First-principles data

When CrB-type niobium monoboride ((010) biaxial strain, ε = +3%) is calculated with DFT (r2SCAN), the frequency of the lowest Γ-point optical mode (negative values denote imaginary frequencies) is 197.7 cm^-1.
When Ge3Sn3C2 in Cm is calculated with PET-OMat-S (machine-learned potential), the frequency of the lowest Γ-point optical mode (negative values denote imaginary frequencies) is 42.51 cm^-1.
When MgBe2SeS2 in Cc (+2.4% uniaxial deformation along [001], cell otherwise fixed) is calculated with DFT (PBEsol), the frequency of the lowest Γ-point optical mode (negative values denote imaginary frequencies) is 88.76 cm^-1.
When InGa2N2As in Imm2 ((001) biaxial strain, ε = -1.5%) is calculated with DFT (r2SCAN), the frequency of the lowest Γ-point optical mode (negative values denote imaginary frequencies) is 66.33 cm^-1.
We ran EAM (force field) on TiPd7 in I4/mmm ((100) biaxial strain, ε = -1.2%) and found that its frequency of the lowest Γ-point optical mode (negative values denote imaginary frequencies) is 86.01 cm^-1.
We ran PET-OMAD-S (machine-learned potential) on rhenium diboride in R-3m ((10-10) biaxial strain, ε = +0.8%) and found that its frequency of the lowest Γ-point optical mode (negative values denote imaginary frequencies) is 88.17 cm^-1.
We ran PET-OMat-S+D3(BJ) (machine-learned potential) on BaCaPCl in R3m and found that its frequency of the lowest Γ-point optical mode (negative values denote imaginary frequencies) is 90.60 cm^-1, its κl,avg (300 K) is 1.626 W/m-K, its 300 K lattice thermal conductivity (LTC) transverse to the c axis is 1.902 W/m-K, its lattice thermal conductivity κL along c at 300 K is 1.075 W/m-K and its average lattice thermal conductivity of the isotopically pure crystal at 300 K is 1.636 W/m-K.
We ran PET-OMat-S (machine-learned potential) on hcp cobalt metal in P6_3/mmc (sheared by +3% between the [1-100] and [0001] axes) and found that its frequency of the lowest Γ-point optical mode (negative values denote imaginary frequencies) is 149.9 cm^-1.
We ran DFT (r2SCAN) on K2CaSnS4 in P2/m and found that its frequency of the lowest Γ-point optical mode (negative values denote imaginary frequencies) is 71.51 cm^-1.
We ran DFT (PBEsol) on RuAgCu2 in Pmm2 and found that its frequency of the lowest Γ-point optical mode (negative values denote imaginary frequencies) is 70.00 cm^-1, its total EPC strength λ is 0.333 and its mean free path of electrons at 300 K is 9.139 nm.
We ran DFT (r2SCAN) on Mo2RuIr5Al4 in I4/mmm (+1.6% uniaxial strain along [100]) and found that its frequency of the lowest Γ-point optical mode (negative values denote imaginary frequencies) is 97.51 cm^-1.
We ran PET-OMat-S (machine-learned potential) on scandium monotelluride in P6_3/mmc ((0001) biaxial strain, ε = +0.8%) and found that its frequency of the lowest Γ-point optical mode (negative values denote imaginary frequencies) is 72.12 cm^-1.
We ran DFT (r2SCAN) on diindium selenide in R-3m and found that its frequency of the lowest Γ-point optical mode (negative values denote imaginary frequencies) is 47.20 cm^-1.
When LaAlSeS in Pm ((001) biaxial strain, ε = +1.6%) is calculated with DFT-LDA, the frequency of the lowest Γ-point optical mode (negative values denote imaginary frequencies) is 114.6 cm^-1.
We ran PET-MAD-S 1.6 (machine-learned potential) on AgCd2Ga in R3m and found that its frequency of the lowest Γ-point optical mode (negative values denote imaginary frequencies) is 18.69 cm^-1.
When silicon(IV) fluoride in I-43m (at 6 GPa) is calculated with PBEsol+D3(BJ), the frequency of the lowest Γ-point optical mode (negative values denote imaginary frequencies) is 209.1 cm^-1.